First-principles data

compound; symmetry; theory; remark; result
Pt1 Sr2 Zn1; P2_1/m; SevenNet-0 (machine-learned potential); -; "Voigt–Reuss–Hill shear modulus 11.72 GPa; VRH Young's modulus 31.55 GPa; Poisson's ratio (Voigt–Reuss–Hill average) 0.346; longitudinal sound speed in the polycrystalline material 2.821 km s⁻¹; vt (polycrystal) 1.370 km s⁻¹; Debye temperature derived from elastic moduli 149.2 K"
Co1 Cu2 Ni1; C2/m; PET-OMat-S (machine-learned potential); -; "Voigt–Reuss–Hill shear modulus 58.36 GPa; VRH Young's modulus 156.9 GPa; max. Γ phonon freq. (computed cell) 273.9 1/cm; enthalpy of mixing ΔH_mix from the Pmma end members NiCu and CoCu 21.48 meV/atom; Poisson's ratio (Voigt–Reuss–Hill average) 0.344; longitudinal sound speed in the polycrystalline material 5.238 km s⁻¹"
YIr2O6; P-31m; MACE-MPA-0 (machine-learned potential); not the ground state; "Voigt–Reuss–Hill shear modulus 44.64 GPa; VRH Young's modulus 120.3 GPa; elastic stiffness constant C11 242.4 GPa; elastic stiffness constant C12 135.8 GPa; elastic stiffness constant C13 101.5 GPa; elastic stiffness constant C33 126.1 GPa"
Cs1 Hg2 Se3 Te1 Tl1; P1; PBEsol; -; "Voigt–Reuss–Hill shear modulus 7.02 GPa; VRH Young's modulus 18.03 GPa; max. Γ phonon freq. (computed cell) 234.3 1/cm; median photon energy of the optical transitions 3.495 eV; enthalpy of mixing ΔH_mix from the I222 end members CsHg2TlTe4 and CsHg2TlSe4 4.310 meV/atom; Poisson's ratio (Voigt–Reuss–Hill average) 0.284"
Be2 Mg4 S3 Se2 Te1; Cm; PET-OMAD-S (machine-learned potential); -; "Voigt–Reuss–Hill shear modulus 18.42 GPa; VRH Young's modulus 49.68 GPa; max. Γ phonon freq. (computed cell) 529.2 1/cm; enthalpy of mixing ΔH_mix from the Cm end members BeMg2Te2Se and BeMg2SeS2 52.15 meV/atom; Poisson's ratio (Voigt–Reuss–Hill average) 0.349; longitudinal sound speed in the polycrystalline material 5.053 km s⁻¹"
Ge4 S2 Se1 Te1; P2_1/m; PBEsol; -; "Voigt–Reuss–Hill shear modulus 26.85 GPa; VRH Young's modulus 66.16 GPa; Poisson's ratio (Voigt–Reuss–Hill average) 0.232; longitudinal sound speed in the polycrystalline material 3.775 km s⁻¹; vt (polycrystal) 2.230 km s⁻¹; Debye temperature derived from elastic moduli 264.2 K"
AgCu15Al4; P4/mmm; PET-OMat-S (machine-learned potential); -; "Voigt–Reuss–Hill shear modulus 45.34 GPa; VRH Young's modulus 121.5 GPa; elastic stiffness constant C11 153.8 GPa; elastic stiffness constant C12 112.8 GPa; elastic stiffness constant C13 112.7 GPa; elastic stiffness constant C33 152.7 GPa"
Cu5 Ni2 Pt7 W2; I-42m; EAM (force field); doubtful: it relaxed to a cell whose proportions differ from the given one's by over 8%; "Voigt–Reuss–Hill shear modulus 45.16 GPa; VRH Young's modulus 125.9 GPa; max. Γ phonon freq. (computed cell) 237.5 1/cm; enthalpy of mixing ΔH_mix from the P4/mmm end members WPt6Ni and WCu6Ni -130.3 meV/atom; Poisson's ratio (Voigt–Reuss–Hill average) 0.394; longitudinal sound speed in the polycrystalline material 3.927 km s⁻¹"
S5 Se1 W3; Cm; r2SCAN+D3(BJ); -; "Voigt–Reuss–Hill shear modulus 41.75 GPa; VRH Young's modulus 101.8 GPa; enthalpy of mixing ΔH_mix from the R3m end members WS2 and WSe2 0.913 meV/atom; Poisson's ratio (Voigt–Reuss–Hill average) 0.219"
Ba3 Ca1 O6 Sr2; P-62m; rigid-ion Morse (force field); -; "Voigt–Reuss–Hill shear modulus 31.81 GPa; VRH Young's modulus 82.38 GPa; max. Γ phonon freq. (computed cell) 516.0 1/cm; enthalpy of mixing ΔH_mix from the P-6m2 end members BaSrO2 and BaCaO2 6.819 meV/atom; Poisson's ratio (Voigt–Reuss–Hill average) 0.295; longitudinal sound speed in the polycrystalline material 4.463 km s⁻¹"
Li2 Se2 Si1 Te2 Zn1; C2; r²SCAN; -; "Voigt–Reuss–Hill shear modulus 16.66 GPa; VRH Young's modulus 43.38 GPa; Poisson's ratio (Voigt–Reuss–Hill average) 0.302; longitudinal sound speed in the polycrystalline material 3.719 km s⁻¹; vt (polycrystal) 1.980 km s⁻¹; Debye temperature derived from elastic moduli 224.0 K"
ScPt5; P6/mmm; MACE-MPA-0 (machine-learned potential); -; "Voigt–Reuss–Hill shear modulus 58.53 GPa; VRH Young's modulus 159.3 GPa; elastic stiffness constant C11 275.6 GPa; elastic stiffness constant C12 163.5 GPa; elastic stiffness constant C13 125.0 GPa; elastic stiffness constant C33 337.1 GPa"
K1 Li1 Se1; P4/nmm; r²SCAN; -; "Voigt–Reuss–Hill shear modulus 16.39 GPa; VRH Young's modulus 40.86 GPa; elastic stiffness constant C11 54.01 GPa; elastic stiffness constant C12 10.64 GPa; elastic stiffness constant C13 17.83 GPa; elastic stiffness constant C33 41.52 GPa"
Rh2Ag2Cu10TaAl; Fmm2; PET-OMAD-S (machine-learned potential); -; "Voigt–Reuss–Hill shear modulus 40.25 GPa; VRH Young's modulus 111.5 GPa; max. Γ phonon freq. (computed cell) 275.3 1/cm; Poisson's ratio (Voigt–Reuss–Hill average) 0.386; longitudinal sound speed in the polycrystalline material 4.604 km s⁻¹; vt (polycrystal) 1.987 km s⁻¹"
SrAg3Ga; I4mm; MACE-MPA-0 (machine-learned potential); doubtful: it relaxed to a cell whose proportions differ from the given one's by over 8%; "Voigt–Reuss–Hill shear modulus 10.61 GPa; VRH Young's modulus 29.53 GPa; elastic stiffness constant C11 63.56 GPa; elastic stiffness constant C12 25.96 GPa; elastic stiffness constant C13 44.60 GPa; elastic stiffness constant C33 53.87 GPa"
Au2 Ni3 Sn2; R-3m; MACE-MPA-0 (machine-learned potential); -; "Voigt–Reuss–Hill shear modulus 30.03 GPa; VRH Young's modulus 83.45 GPa; elastic stiffness constant C11 188.8 GPa; elastic stiffness constant C12 129.2 GPa; elastic stiffness constant C13 79.72 GPa; elastic stiffness constant C33 186.0 GPa"